| Compound | Symmetry | Functional | Result |
|---|---|---|---|
| monoclinic Pu2NpRb2S6 | C2/m, no. 12 | r2SCAN+rVV10 | effective mass of electrons along the crystallographic a axis 4.1 m₀; m_e* along b 5.1 m₀ |
| AgBeF3 | C2/c | r2SCAN | conduction-band density-of-states effective mass 0.65 m₀; N_c at 300 K 1.3e+19 cm^-3; energy separation between the two lowest conduction bands 1.83 eV; hole effective mass 14 m₀; hole density-of-states effective mass 15 m₀; effective valence band density of states (300 K) 1.5e+21 cm^-3 |
| triclinic C3H7KN8O4 | P-1, no. 2 | r2SCAN+rVV10 | nearest-neighbour O–H distance 0.97 angstrom; nearest-neighbour N–H distance 1.02 angstrom; nearest-neighbour C–O distance 1.23 angstrom; nearest-neighbour O–N distance 1.29 angstrom; nearest-neighbour C–N distance 1.31 angstrom; distance between nearest nitrogen atoms 1.32 angstrom |
| tetragonal AlNb5P2 | I4/mcm, no. 140 | r2SCAN | volume per atom 16.1 Å³ per atom |
| monoclinic TiNa3F7 | Cm, no. 8 | r2SCAN + SOC | spin splitting of the valence band 0.00 meV; spin splitting of the conduction band 3 meV |
| orthorhombic ZnCu3Pt2 | Cmmm, no. 65 | r2SCAN | L* 82; CIE a* 0.00; b* 4; C*_ab 4 |
| NaBaSc(BO3)2 | R-3 | r2SCAN | occupation n_5p per Ba atom 5.9; DOS-weighted average of E − E_VBM over occupied Ba 5p states -10.56 eV; occupation n_3d per Sc atom 1.2; DOS-weighted average of E − E_VBM over occupied Sc 3d states -3.32 eV; occupation n_2p per B atom 1.1; DOS-weighted average of E − E_VBM over occupied B 2p states -4.32 eV |
| La3Ni2Sn7 | Cmmm | r2SCAN | reflectance at 450 nm 54 %; reflectance at 550 nm 54 %; reflectance at 633 nm 54 %; reflectance at 650 nm 54 % |